PBEsol gives Cu1 S1 Sc1 Se1 (space group C2/m, monoclinic) a formation enthalpy of -1.2 eV/atom.
HSE06 predicts that Br6 Ir1 K1 Rb2 (space group Fm-3m, cubic) has a formation enthalpy of -1.3 eV/atom.
PBEsol gives YRu6P4 (space group P-6m2) a formation enthalpy of -0.8 eV/atom.
MS-B86bl predicts that anti-CdI2-type Ti2O has a formation enthalpy of -1.8 eV/atom.
PBEsol gives Au3 Er4 Li1 (space group P4/mmm, tetragonal) (remark: not the ground state) a formation enthalpy of -0.7 eV/atom.
PET-MAD-S 1.6 (machine-learned potential) gives Mo1 N5 Nb4 (space group P-6m2, hexagonal) a formation enthalpy of -1.2 eV/atom.
optPBE-vdW gives Ga1 In1 N1 Sb1 (space group Pmn21, orthorhombic) a formation enthalpy of 0.1 eV/atom.
rVV10 gives Bi8 S9 Te3 (space group Pm, monoclinic) a formation enthalpy of -0.4 eV/atom.
TPSS gives Pb3 Te4 Zn1 (space group P-43m, cubic) a formation enthalpy of -0.2 eV/atom.
r2SCAN+SOC gives In2Ga3As3Sb2 (space group R3m) a formation enthalpy of -0.3 eV/atom.
HSE06 predicts that As2 B4 P1 Sb1 (space group Pmm2, orthorhombic) (remark: doubtful: it includes the strain energy of another functional's geometry) has a formation enthalpy of -0.1 eV/atom.
r²SCAN predicts that Al2 In1 S2 Se2 (space group Cm, monoclinic) has a formation enthalpy of -0.8 eV/atom.
PBEsol gives Mg3 Y1 Zn4 (space group P4/mmm, tetragonal) a formation enthalpy of -0.2 eV/atom.
r²SCAN predicts that Br2 Ca1 Hg1 (space group R-3m, rhombohedral) has a formation enthalpy of -1.7 eV/atom.
TM gives TlInSeI6 (space group I-4) a formation enthalpy of -0.4 eV/atom.
PBEsol predicts that B2 Co2 La1 (space group Fddd, orthorhombic) has a formation enthalpy of -0.5 eV/atom.